DFT results

The (100) facet of Co$_{3}$Pt [I4/mmm, no. 139] (7.2-Å-thick slab) was studied in MACE-MPA-0 (machine-learned potential), where its surface formation energy equals 2.30 J/m2.

Within HSE, the (101) facet of ordered Ba$_{0.8}$Sr$_{0.2}$Zn [P4/mmm, no. 123] (11.6-Å-thick slab) (remark: doubtful: it includes the strain energy of another functional's geometry) is found to have a surface formation energy of 0.58 J/m2.

The (010) facet of YNb$_{2}$O$_{6}$ [C2/m, no. 12] (5.7-Å-thick slab) was studied in HSE (remark: doubtful: it includes the strain energy of another functional's geometry), where its surface formation energy equals 0.93 J/m2.

Within PET-MAD-S 1.6 (machine-learned potential), the (100) facet of CsRbBr$_{2}$F$_{2}$ [I4mm, no. 107] (8.3-Å-thick slab) is found to have a surface formation energy of 0.29 J/m2.

The (110) surface of PtNiAl2 [Fm-3m] (4.2 Å film) was studied in EAM (force field), where its surface formation energy equals 1.23 J/m2.

The (010) facet of CoNiAl$_{3}$ [Imm2, no. 44] (7.3-Å-thick slab) was studied in GGA-PBEsol, where its surface formation energy equals 1.98 J/m2.

Within LDA, the (010) facet of Sc$_{3}$Hf$_{2}$NbN$_{6}$ [C2/m, no. 12] (14.1-Å-thick slab) (remark: doubtful: it includes the strain energy of another functional's geometry) is found to have a surface formation energy of 3.37 J/m2.

The (10$\bar{1}$0) facet of Sr$_{2}$Cu$_{3}$Al$_{6}$ [P$\bar{6}$2m, no. 189] (6.7-Å-thick slab) was studied in HSE (remark: doubtful: it includes the strain energy of another functional's geometry), where its surface formation energy equals 0.88 J/m2.

The (100) facet of LaPdGe$_{2}$Si [I4mm, no. 107] (4.4-Å-thick slab) was studied in PET-OMAD-S (machine-learned potential), where its surface formation energy equals 0.83 J/m2.

The (110) surface of Pt2PdCu3 [P4/mmm] (3.9 Å film) was studied in r²SCAN, where its surface formation energy equals 1.95 J/m2.

Within r²SCAN+SOC, the (100) facet of CsCuS [Cmcm, no. 63] (7.9-Å-thick slab) (remark: doubtful: it includes the strain energy of another functional's geometry) is found to have a surface formation energy of 0.33 J/m2.

Within r²SCAN+D3(BJ)-ATM, the (010) facet of CaMg$_{5}$Ag$_{2}$ [Immm, no. 71] (13.0-Å-thick slab) is found to have a surface formation energy of 0.90 J/m2.

Within r²SCAN, the (110) facet of Ca$_{2}$Ti$_{3}$O$_{8}$ [C2/m, no. 12] (15.7-Å-thick slab) is found to have a surface formation energy of 0.96 J/m2.

Within GGA-PBEsol, the (100) facet of Ir$_{8}$Rh$_{2}$Co [C2/m, no. 12] (13.2-Å-thick slab) is found to have a surface formation energy of 3.24 J/m2.

Within r²SCAN+SOC, the (100) facet of LaAu$_{2}$GaSn [P4/nmm, no. 129] (4.5-Å-thick slab) is found to have a surface formation energy of 0.96 J/m2.

The (010) surface of Mn3Fe2Co [Cmm2] (3.9 Å film) was studied in GGA-PBEsol (remark: doubtful), where its surface formation energy equals 2.70 J/m2.

Within GGA-PBEsol, the (010) facet of ordered Cd$_{0.5}$Hg$_{0.5}$Se [Cm, no. 8] (10.8-Å-thick slab) is found to have a surface formation energy of 0.27 J/m2.

The (001) surface of SrZn [Pnma] (6.2 Å film) was studied in r²SCAN, where its surface formation energy equals 0.55 J/m2.

The (11$\bar{2}$0) facet of CoPdCuSn [P3m1, no. 156] (3.9-Å-thick slab) was studied in MACE-MPA-0 (machine-learned potential), where its surface formation energy equals 0.96 J/m2.

Within r²SCAN+D3(BJ)-ATM, the (110) facet of NaTaN$_{2}$ [I$\bar{4}$2d, no. 122] (3.8-Å-thick slab) is found to have a surface formation energy of 2.09 J/m2.

The (100) facet of CaMnFeSi$_{2}$ [I$\bar{4}$m2, no. 119] (7.7-Å-thick slab) was studied in MACE-MPA-0 (machine-learned potential), where its surface formation energy equals 1.51 J/m2.

Within GGA-PBEsol, the (110) facet of Ti$_{4}$FeZn [P4/mmm, no. 123] (6.2-Å-thick slab) is found to have a surface formation energy of 2.19 J/m2.

The (001) facet of Sc$_{2}$Ti$_{2}$Sn$_{2}$N [I4/mmm, no. 139] (14.7-Å-thick slab) was studied in WC, where its surface formation energy equals 0.83 J/m2.

Within r²SCAN+SOC, the (110) facet of WRu$_{2}$Zn [Fm$\bar{3}$m, no. 225] (4.3-Å-thick slab) is found to have a surface formation energy of 2.54 J/m2.

The (001) facet of La$_{4}$Y$_{4}$Sc [I4/mmm, no. 139] (7.6-Å-thick slab) was studied in MACE-MPA-0 (machine-learned potential), where its surface formation energy equals 0.78 J/m2.

The (11$\bar{2}$0) facet of Ta$_{4}$AuC$_{2}$As [P$\bar{6}$m2, no. 187] (8.1-Å-thick slab) was studied in HISS (remark: doubtful: it includes the strain energy of another functional's geometry), where its surface formation energy equals 2.70 J/m2.

The (010) surface of IrPdSi2 [Pmc21] (12.1 Å film) was studied in MACE-MPA-0 (machine-learned potential), where its surface formation energy equals 1.82 J/m2.

The (001) surface of TiNb2Mo6 [P-1] (15.1 Å film) was studied in LDA (remark: doubtful: it includes the strain energy of another functional's geometry), where its surface formation energy equals 3.36 J/m2.

Within r²SCAN, the (100) facet of Pt$_{4}$Cu$_{3}$Sn [I4/mmm, no. 139] (6.0-Å-thick slab) is found to have a surface formation energy of 1.77 J/m2.

The (311) surface of CaF2 [Fm-3m] (11.4 Å film) was studied in vdW-DF3-opt2 (remark: doubtful: it includes the strain energy of another functional's geometry), where its surface formation energy equals 1.12 J/m2. Experiment gives CaF2 (fluorite, Fm-3m) a surface energy of 0.45 J/m² (controlled cleavage).

The (100) facet of Mg$_{2}$CdSe$_{2}$Te [Cmc2$_{1}$, no. 36] (13.0-Å-thick slab) was studied in PBEsol+D3 (remark: doubtful: it includes the strain energy of another functional's geometry), where its surface formation energy equals 0.62 J/m2.

The (11$\bar{2}$0) facet of Be$_{2}$Hf [P6/mmm, no. 191] (11.3-Å-thick slab) was studied in r²SCAN, where its surface formation energy equals 2.76 J/m2.